Computed values

OFR2 predicts that Cd2ZnHgTe4 (space group No. 6) has an effective mass of electrons of 0.06 m₀.
GGA-PBEsol gives SrSnSe2 (space group R-3m) an effective mass of electrons of 0.20 m₀.
optB86b-vdW predicts that Cd6SeTe5 (space group P-4m2) has an effective mass of electrons of 0.05 m₀.
LMBJ gives CdInPSe (space group No. 160) an effective mass of electrons of 0.13 m₀.
r²SCAN+D3(BJ) predicts that AgGaP2Se4S2 (space group C2) has an effective mass of electrons of 0.26 m₀.
r²SCAN predicts that CsTlIn2Cl4 (space group No. 10) (remark: doubtful) has an effective mass of electrons of 0.46 m₀.
GGA-PBEsol gives Li2Ca2PAs (space group No. 187) an effective mass of electrons of 0.47 m₀.
r²SCAN predicts that Rb2AuBr (space group No. 160) has an effective mass of electrons of 0.41 m₀.
MS0 gives ZnTiF6 (space group No. 225) (remark: doubtful) an effective mass of electrons of 7.70 m₀.
GGA-PBEsol predicts that Sr4PbS5 (space group No. 139) has an effective mass of electrons of 0.21 m₀.
PBEsol+D3(BJ)-ATM gives CaCdAsH (space group No. 186) an effective mass of electrons of 0.45 m₀.
HSE06 predicts that Cd2SnSiP4 (space group No. 121) (remark: doubtful) has an effective mass of electrons of 0.13 m₀.